HSE06 hybrid DFT predicts that B2 Ba1 S1 [P4/nmm, no. 129] has a calculated band gap of 0.93 eV. HSE06, as a correction to r2SCAN+rVV10 predicts that the (10-14) surface of CsPrTe2 [R-3m] (against: GaAs) (remark: 4f levels left out) has an ionization energy I from DFT-HSE06 of 4.75 eV and an E_vac − EC (HSE06) of 2.84 eV. r2SCAN meta-GGA gives Sc2CF [I41/amd] a calculated density of 3.93 g cm⁻³, an energy relative to competing phases of 101 meV/atom, a cohesive energy per atom of 5.94 eV atom⁻¹ and a Fermi-level density of states of 0.35 per eV per atom. r2SCAN+rVV10 predicts that Sn3 Te6 Y2 [C2/m, no. 12] has a calculated density of 5.82 g cm⁻³, an energy relative to competing phases of 46 meV/atom and a cohesive energy per atom of 3.97 eV atom⁻¹. a fit to the RPA's screening (on r2SCAN's bands) predicts that Ga4 In1 O15 Sc3 Ti1 Zn1 [P2_1, no. 4] has a screening wavenumber of 1.42 Å⁻¹. r2SCAN meta-GGA predicts that Ba1 O5 Sr1 Te1 [Pnma, no. 62] has a cell volume per atom of 14.6 Å³ per atom. r2SCAN+rVV10 gives CsGaSiSe4 [I-4] a calculated minimum direct band gap of 2.79 eV. r2SCAN meta-GGA predicts that N1 O2 Ta1 Ti2 [Amm2, no. 38] has a cell volume per atom of 10.6 Å³ per atom. DFT (r2SCAN) gives Zn2Fe3RhO8 [R-3m] (start: r²SCAN) a r²SCAN bandgap before the G₀W₀ correction of 0.73 eV. r2SCAN+rVV10 predicts that Cs1 N6 Nb1 Y2 Zr2 [P-3m1, no. 164] has a calculated density of 6.53 g cm⁻³, an energy relative to competing phases of 81 meV/atom, a cohesive energy per atom of 6.39 eV atom⁻¹ and a Fermi-level density of states of 0.11 per eV per atom. r2SCAN meta-GGA gives Co2 N2 Na1 Th1 [P4_2/nnm, no. 134] a cell volume per atom of 14.9 Å³ per atom. r2SCAN meta-GGA gives the (001) surface of TaNi6Te2 [I4mm] (remark: on the NiTe side of (001), next to Ni) a dissociative adsorption barrier of gas-phase H2O (r2SCAN) of 1.21 eV, a r2SCAN H2O* dissociation barrier of 1.50 eV, an ETS for H2O dissociation in r2SCAN of 1.21 eV and a r²SCAN co-adsorption energy of adjacent H2O fragments of 0.40 eV. r2SCAN meta-GGA predicts that Li1 O4 Ta1 Zn1 [Imma, no. 74] has a net magnetic moment μ of 0.00 μ_B/atom. r2SCAN meta-GGA gives O1 Sb6 Se2 Sn9 [P1, no. 1] a formation energy of -0.15 eV atom⁻¹. HSE06 hybrid DFT gives Ag3 Ta1 Te4 [I-42m, no. 121] a calculated band gap of 0.91 eV. r2SCAN meta-GGA gives Hf2 La1 N3 [P6_3/mmc, no. 194] a cell volume per atom of 13.4 Å³ per atom. r2SCAN+rVV10 gives TlDySe2 [R-3m] a calculated density of 7.68 g cm⁻³ and an energy relative to competing phases of -54 meV/atom. In the lab, it shows a density of 7.44 g/cm³ (α-NaFeO2 type, X-ray). r2SCAN meta-GGA predicts that the (201) surface of Ti4N3 [Cmmm] has a surface energy γ of 1.69 J m⁻². HSE06 hybrid DFT predicts that K24Mg3AlI32 [R3m] has a calculated band gap of 1.55 eV. HSE06 hybrid DFT gives CdZn3Ga4Sb4Te4 [Cm] a calculated band gap of 1.36 eV. HSE06 hybrid DFT predicts that N2 Na1 Nb1 [R32, no. 155] has a calculated minimum direct band gap of 2.54 eV. r2SCAN+U gives LiCuO2 [P21/c] a cell volume per atom of 9.1 Å³ per atom. r2SCAN meta-GGA predicts that a (0001) slab of niobium indium carbide MAX phase (remark: on the Nb side of (0001), nearest to Nb) has a r2SCAN H2O* dissociation barrier of 0.30 eV and an ETS for H2O dissociation in r2SCAN of -0.45 eV. r2SCAN meta-GGA predicts that Fe3 Pt1 [P4/mmm, no. 123] has a calculated density of 11.70 g cm⁻³, an energy relative to competing phases of 28 meV/atom, a cohesive energy per atom of 5.10 eV atom⁻¹ and a Fermi-level density of states of 0.44 per eV per atom. r2SCAN+rVV10 gives K1 N2 Re1 [Cmce, no. 64] a shear modulus G of 12 GPa and a Young's modulus of elasticity of 34 GPa. r2SCAN meta-GGA gives chalcopyrite BeSiAs2 a bulk modulus B0 of 84 GPa. r2SCAN meta-GGA gives ScAlO3 (scandium aluminate) [P6_3/mmc, no. 194] a calculated density of 3.85 g cm⁻³, an energy relative to competing phases of 24 meV/atom and a cohesive energy per atom of 6.79 eV atom⁻¹. When ScAlO3 (perovskite, Pnma) is measured, the density is 4.28 g/cm³. r2SCAN meta-GGA predicts that Ti11MoSn6 [P-31m] has a shear modulus G of 52 GPa and a Young's modulus of elasticity of 137 GPa. r2SCAN meta-GGA gives a (211) slab of L12 PtAu3 [Pm-3m, no. 221] a surface energy γ of 1.23 J m⁻². r2SCAN meta-GGA gives Cd1 O6 Sb2 [P-31m, no. 162] a calculated density of 6.49 g cm⁻³, an energy relative to competing phases of -47 meV/atom and a cohesive energy per atom of 4.12 eV atom⁻¹. HSE06 hybrid DFT gives β-tellurium trioxide a Heyd–Scuseria–Ernzerhof (HSE06) bulk modulus B of 113 GPa, a shear modulus (HSE06) of 120 GPa and a modulus of elasticity (HSE06) of 266 GPa. r2SCAN meta-GGA predicts that Ba3 Nb32 O56 Ti1 [Pm, no. 6] has a calculated density of 6.23 g cm⁻³ and a cohesive energy per atom of 6.82 eV atom⁻¹.